Computed values

r2SCAN-D4/SMD//B3LYP-D4 with 12 explicit outer waters run on the aqueous half-reaction [Sb(OH)6]⁻ + 2 H⁺ + 2 e⁻ ⇌ [Sb(OH)4]⁻ + 2 H2O (remark: the method's mean absolute error on like measurements is 0.30 V) finished: standard reduction potential vs SHE = 0.23 V
DLPNO-CCSD(T)/CBS//B3LYP-D4 plus ωB97M-V/SMD solvation with no outer waters run on aqueous half-reaction [SnF4(OH)2]²⁻ + 2 H⁺ + 2 e⁻ ⇌ [SnF4]²⁻ + 2 H2O (remark: the same calculation in ωB97M-V/SMD missed its lab check; the method's mean absolute error on like measurements is 0.29 V) finished: standard reduction potential vs SHE = -0.17 V
r2SCAN-D4/SMD//B3LYP-D4 with 12 explicit outer waters run on the aqueous half-reaction [VOF2(OH)(H2O)2] + e⁻ ⇌ [VOF2(OH)(H2O)]⁻ + H2O (remark: the method's mean absolute error on like measurements is 0.30 V; a species may have a lower form) finished: standard reduction potential vs SHE = 0.50 V
PBE0-D3(BJ)/SMD//B3LYP-D4 with no outer waters and a literature proton hydration energy run on aqueous half-reaction [MoO2(H2O)4]²⁺ + e⁻ ⇌ [MoO(OH)2(H2O)3]⁺ (remark: the same calculation in ωB97M-V/SMD missed its lab check; the method's mean absolute error on like measurements is 0.38 V) finished: standard reduction potential vs SHE = 1.00 V
ωB97M-V/SMD//B3LYP-D4 with 12 explicit outer waters plus a DLPNO-CCSD(T) correction found without them run on the aqueous half-reaction [AsO3(OH)]²⁻ + 2 H⁺ + 2 e⁻ ⇌ [AsO2(OH)]²⁻ + H2O (remark: the method's mean absolute error on like measurements is 0.09 V) finished: standard reduction potential vs SHE = 0.16 V
PBE0-D3(BJ)/SMD//B3LYP-D4 with 12 explicit outer waters run on aqueous half-reaction [RuF(OH)3(H2O)2] + H⁺ + e⁻ ⇌ [RuF(OH)2(H2O)3] (remark: the method's mean absolute error on like measurements is 0.19 V) finished: standard reduction potential vs SHE = 0.74 V
LC-ωPBE-D3(BJ)/SMD//B3LYP-D4 with no outer waters and a literature proton hydration energy run on aqueous half-reaction [RuF(OH)3(H2O)2] + e⁻ ⇌ [RuF(OH)3(H2O)2]⁻ (remark: the same calculation in ωB97M-V/SMD missed its lab check; the method's mean absolute error on like measurements is 0.44 V) finished: standard reduction potential vs SHE = -0.10 V
ωB97M-V/SMD//B3LYP-D4 with 12 explicit outer waters run on aqueous half-reaction [Ru(NH3)3(H2O)3]³⁺ + e⁻ ⇌ [Ru(NH3)3(H2O)3]²⁺ (remark: the method's mean absolute error on like measurements is 0.19 V) finished: standard reduction potential vs SHE = 0.28 V
ωB97M-V/SMD//B3LYP-D4 with no outer waters and a literature proton hydration energy run on aqueous half-reaction [RuF(H2O)5]²⁺ + e⁻ ⇌ [RuF(H2O)5]⁺ (remark: this method missed its lab check; the method's mean absolute error on like measurements is 0.49 V) finished: standard reduction potential vs SHE = 0.51 V
ωB97M-V/SMD//B3LYP-D4 with no outer waters and a literature proton hydration energy run on aqueous half-reaction [Mn(NH3)(H2O)5]³⁺ + H2O + e⁻ ⇌ [Mn(NH3)(H2O)6]²⁺ (remark: this method missed its lab check; the method's mean absolute error on like measurements is 0.49 V) finished: standard reduction potential vs SHE = 1.97 V
ωB97M-V/SMD//B3LYP-D4 with 12 explicit outer waters run on aqueous half-reaction [VO(OH)3] + H2O + H⁺ + e⁻ ⇌ [VO(OH)2(H2O)2] (remark: the method's mean absolute error on like measurements is 0.19 V) finished: standard reduction potential vs SHE = 0.92 V
ωB97M-V/C-PCM//B3LYP-D4 with no outer waters and a literature proton hydration energy run on aqueous half-reaction [Cu(SO4)(H2O)5] + e⁻ ⇌ [Cu(SO4)(H2O)3]⁻ + 2 H2O, ligand, in any protonation state: sulfate (remark: the same calculation in ωB97M-V/SMD missed its lab check) finished: standard reduction potential vs SHE = 0.46 V